We ran DFT-HSE06 on Ti3NbCN3 (#25) (remark: doubtful: it includes the strain energy of another functional's geometry) and found that its E_form is -1.49 eV atom⁻¹.
We ran DFT-HSE06 on Ti3Ge5As (#5) and found that its E_form is -0.47 eV atom⁻¹.
When K2AlF5 (#123) is calculated with MS0, the E_form is -3.31 eV atom⁻¹.
When WMoIrNi (#47) is calculated with DFT-r2SCAN, the E_form is -0.12 eV atom⁻¹.
We ran DFT-HSE06 on AuCuHgSnS4 (#82) and found that its E_form is -0.28 eV atom⁻¹.
We ran DFT-HSE06 on TiAg2 (Cmcm) (remark: not the ground state; doubtful: it includes the strain energy of another functional's geometry) and found that its E_form is 0.07 eV atom⁻¹.
We ran LAK on MgAg2GeS4 (#82) (remark: doubtful: it includes the strain energy of another functional's geometry) and found that its E_form is -0.74 eV atom⁻¹.
We ran DFT-r2SCAN on Rb2SrMgSb2 (#115) and found that its E_form is -0.81 eV atom⁻¹.
When LaPdNi4 (Cmmm) is calculated with DFT-HSE06 (remark: doubtful), the E_form is -0.47 eV atom⁻¹.
When Ba8SbP3 (Amm2) is calculated with r²SCAN+SOC, the E_form is -0.97 eV atom⁻¹.
We ran AM05 on LiLaNI (#160) and found that its E_form is -1.33 eV atom⁻¹.
When Li2SnF6 (#162) is calculated with SG4, the E_form is -2.68 eV atom⁻¹.
We ran MACE-MPA-0+D3(BJ) (machine-learned potential) on Ba3In2As4 (#15) and found that its E_form is -0.84 eV atom⁻¹.
We ran optB88-vdW on Hf3VCN2 (I4mm) (remark: doubtful: it includes the strain energy of another functional's geometry) and found that its E_form is -1.34 eV atom⁻¹.
We ran DFT-HSE06 on CaLa2Se3 (#164) and found that its E_form is -2.19 eV atom⁻¹.
We ran DFT (LDA) on TiNiGe (P-62m) and found that its E_form is -0.73 eV atom⁻¹.
We ran r²SCAN+D3(BJ)-ATM on Li2ScGaTe4 (#82) and found that its E_form is -0.95 eV atom⁻¹.
We ran DFT-r2SCAN on Ti4N3 (#65) and found that its E_form is -1.76 eV atom⁻¹.
When Ta2Ti3N5 (#187) is calculated with DFT-PBEsol, the E_form is -1.49 eV atom⁻¹.
We ran DFT-r2SCAN on MgYPt2 (#123) and found that its E_form is -1.07 eV atom⁻¹.
We ran DFT-r2SCAN on ordered Zr0.75Ti0.25AuAl (#12) and found that its E_form is -0.63 eV atom⁻¹.
When Zr2TiAu (#123) is calculated with r²SCAN+rVV10, the E_form is -0.31 eV atom⁻¹.
When BaSrCaTeO6 (Cm) is calculated with SevenNet-0 (machine-learned potential), the E_form is -2.41 eV atom⁻¹.
We ran OFR2 on AgCd2AlSe4 (#121) and found that its E_form is -0.66 eV atom⁻¹.
When PtCuZn (I4mm) is calculated with r²SCAN-L, the E_form is -0.29 eV atom⁻¹.
When HfAuAg (#107) is calculated with PET-OMat-S (machine-learned potential), the E_form is -0.34 eV atom⁻¹.
We ran OFR2 on BaAu2B2 (#139) (remark: doubtful: it includes the strain energy of another functional's geometry) and found that its E_form is 0.18 eV atom⁻¹.
We ran DFT-HSE06 on Sc2ZrZn3 (#123) (remark: doubtful: it includes the strain energy of another functional's geometry) and found that its E_form is -0.36 eV atom⁻¹.
When TaCo2P2 (#164) is calculated with RPA@r²SCAN, the E_form is -0.57 eV atom⁻¹.
We ran DFT-PBEsol on BaSnS3 (R-3c) and found that its E_form is -1.10 eV atom⁻¹.
We ran DFT-HSE06 on ordered CaCdSi0.5Ge0.5 (#74) and found that its E_form is -0.40 eV atom⁻¹.
We ran revTPSS on In4Ga3P3As4 (#160) (remark: doubtful: it includes the strain energy of another functional's geometry) and found that its E_form is -0.20 eV atom⁻¹.